{"compound": "Fe7AlB6", "space_group": "P-1", "method": "r2SCAN meta-GGA", "modulus of rigidity [GPa]": 161, "modulus of elasticity [GPa]": 391}
{"compound": "MgRuRhIrGeSi", "space_group": "#62", "method": "r2SCAN meta-GGA", "theoretical density [g/cm^3]": 10.56, "E_coh [eV per atom]": 5.38, "total density of states (TDOS) at EF [per eV per atom]": 0.296}
{"compound": "BiMg2ScO6", "space_group": "R3", "system": "(11-20) surface, on: anion", "method": "r2SCAN meta-GGA", "E_ads(H) on an anion [eV]": -2.59}
{"compound": "Th3Pd2Ge4(310)", "space_group": "#12", "method": "r2SCAN meta-GGA", "surface energy σ [J/m²]": 1.13}
{"compound": "rhombohedral perovskite LaAlO3(10-14)", "system": "slab: large", "method": "the study of adsorption in HSE06 (starting from r2SCAN's structures)", "OH adsorption energy (HSE06) [eV]": 1.30}
{"compound": "CaHgMo2O8", "space_group": "#13", "system": "H at an interstitial site", "method": "the study of a defect in HSE06 (with r2SCAN+rVV10's lattice and size correction)", "HSE06 defect formation energy of interstitial hydrogen in the +1 charge state (Fermi level at the VBM, H2 gas reservoir) [eV]": -2.07}
{"compound": "Ca3V12O29(BO3)", "space_group": "#1", "method": "HSE06 hybrid DFT", "mean atomic volume [Å3/atom]": 13.6}
{"compound": "Cu2Ga2Si3P4Se4", "space_group": "#81", "method": "HSE06 hybrid DFT", "net magnetic moment μ [μB per atom]": 0.00}
{"compound": "YGa8Al7As16", "space_group": "#121", "method": "HSE06 hybrid DFT", "theoretical density [g/cm^3]": 4.48, "decomposition energy ΔEd (compound minus competing phases) [meV/atom]": 71}
{"compound": "ZnSc4Hf(AsO4)6", "space_group": "#8", "system": "neutral missing O atom, O-rich limit", "method": "r2SCAN meta-GGA", "ΔEf [eV]": 2.17}
{"compound": "Ni3Be2", "space_group": "#123", "method": "DFT (PBEsol)", "mean atomic volume [Å3/atom]": 8.9}
{"compound": "Ti3Pt2CuInSn2", "space_group": "#44", "method": "HSE06 hybrid DFT", "theoretical minimum direct band gap [eV]": 0.85, "theoretical Eg (with SOC) [eV]": 0.66}
{"compound": "W3NiGa2C(100)", "space_group": "#227", "system": "spin polarization neglected", "method": "DFT (PBEsol)", "vacuum work function [eV]": 4.16}
{"compound": "BaBe(PO4)F", "space_group": "#14", "method": "r2SCAN meta-GGA", "theoretical minimum direct band gap [eV]": 6.66}
{"compound": "Ti2CoAl3(001)", "space_group": "#123", "method": "r2SCAN meta-GGA", "surface energy σ [J/m²]": 2.20}
{"compound": "Sn6Sb4OTe(001)", "space_group": "#8", "method": "r2SCAN meta-GGA", "surface energy σ [J/m²]": 0.28}
{"compound": "Gd2CrMo2O12(110)", "space_group": "#32", "method": "the study of adsorption in HSE06 (starting from r2SCAN's structures)", "hybrid-DFT (HSE06) adsorption energy for *H [eV]": -1.40}
{"compound": "SrZr2CN2", "space_group": "#166", "method": "r2SCAN meta-GGA", "theoretical density [g/cm^3]": 6.13, "decomposition energy ΔEd (compound minus competing phases) [meV/atom]": 32, "E_coh [eV per atom]": 6.41, "total density of states (TDOS) at EF [per eV per atom]": 0.09}
{"compound": "IrPd2Al2Bi", "space_group": "#129", "method": "r2SCAN meta-GGA", "theoretical density [g/cm^3]": 10.75, "decomposition energy ΔEd (compound minus competing phases) [meV/atom]": 35, "E_coh [eV per atom]": 4.86, "total density of states (TDOS) at EF [per eV per atom]": 0.25}
{"compound": "TiO2-II", "space_group": "#60", "method": "HSE06 hybrid DFT", "formation enthalpy [eV per atom]": -3.18, "experiment": "TiO2 (phase not stated): formation enthalpy = -944.7 kJ/mol (298 K)"}
{"compound": "La3TaN4", "space_group": "C2/m", "method": "r2SCAN meta-GGA", "theoretical density [g/cm^3]": 8.67, "decomposition energy ΔEd (compound minus competing phases) [meV/atom]": 88, "E_coh [eV per atom]": 6.30, "total density of states (TDOS) at EF [per eV per atom]": 0.27}
{"compound": "Rb2Ba4Sr2Ti7O20Cl2", "space_group": "#42", "method": "r2SCAN+rVV10", "mean atomic volume [Å3/atom]": 13.9}
{"compound": "Na2CaCl4", "space_group": "#55", "method": "HSE06 hybrid DFT", "theoretical minimum direct band gap [eV]": 6.56}
{"compound": "CaY2O4", "space_group": "Pnma", "system": "(001) surface", "method": "r2SCAN meta-GGA", "adsorption energy of intact H2 (r²SCAN) [eV]": -0.13}
{"compound": "Mo6Ni3GaN2", "space_group": "#4", "system": "neutral missing N atom", "method": "r2SCAN meta-GGA", "change in net spin moment caused by a single vacancy [μ_B]": 0.00}
{"compound": "CsScSe2", "space_group": "R-3m", "method": "r2SCAN+rVV10", "formation enthalpy [eV per atom]": -1.86}
{"compound": "MnSn3O8", "space_group": "#14", "system": "neutral missing O atom", "method": "r2SCAN+rVV10", "change in net spin moment caused by a single vacancy [μ_B]": 0.00}
{"compound": "Mg31Zn8RuO40", "space_group": "#83", "method": "r2SCAN meta-GGA", "formation enthalpy [eV per atom]": -2.62}
{"compound": "PbLaMgTaO6", "space_group": "#146", "method": "r2SCAN meta-GGA", "net magnetic moment μ [μB per atom]": 0.00}
{"compound": "Ag3Zn2Al", "space_group": "#11", "method": "r2SCAN meta-GGA", "formation enthalpy [eV per atom]": -0.03}
{"compound": "LaBe2Ge2", "space_group": "#139", "method": "r2SCAN meta-GGA", "theoretical density [g/cm^3]": 5.85, "decomposition energy ΔEd (compound minus competing phases) [meV/atom]": 53, "E_coh [eV per atom]": 4.27, "total density of states (TDOS) at EF [per eV per atom]": 0.38}
{"compound": "SrMnSeO6", "space_group": "#149", "method": "r2SCAN+U", "B0 [GPa]": 118}